Calculated properties

| Crystal | Space group | Case | Theory | Remark | Result |
|---|---|---|---|---|---|
| PbGeSiN4 | Imma | - | DFT-PBEsol | - | bulk modulus 205 GPa |
| Mg3Hf3NiPd5 | Cmm2 | at 4 GPa | HSE12s | - | density of states within about 0.4 eV of the Fermi level 0.446 states/eV per atom |
| CuIr2Y2 | Immm | - | AM05 | - | density of states within about 0.2 eV of the Fermi level 0.606 states/eV per atom |
| In2ZnCu2Se5 | Cm | - | DFT-r2SCAN | - | volume 24.2 Å³/atom |
| NiRuY4 | I422 | - | DFT-PBEsol | - | volume 23.1 Å³/atom |
| In4SSe3Te2 | R3m | cell parameters taken from Sb4SSe3Te2 | r2SCAN+D3(BJ) | - | mean distance to the nearest neighbour 2.775 Å; mean distance from the In site to its first shell of neighbours 2.848 Å |
| AsSBr | P-1 | - | PET-OMat-S+D3(BJ) (machine-learned potential) | doubtful: the cell is unstable against strain in DFT | bulk modulus 21 GPa |
| ordered Sn0.25Si0.75 | Cm | - | GFN1-xTB (tight binding) | - | lowest optical phonon at the zone centre (negative if imaginary) 38.38 cm⁻¹ |
| yttrium pentaphosphide | P2_1/m | +1.6% strain applied along the [010] axis | SG4 | - | volume 19.3 Å³/atom |
| BSCl | P21/m | - | rVV10 | without LO-TO splitting | highest zone-center phonon 890 cm-1 |
| Al6LuY | P-6m2 | - | DFT-PBEsol | - | volume 18.7 Å³/atom |
| ZrSeTe | P-3m1 | - | r2SCAN+D3(BJ) | - | density of states within about 0.2 eV of the Fermi level 0.223 states/eV per atom |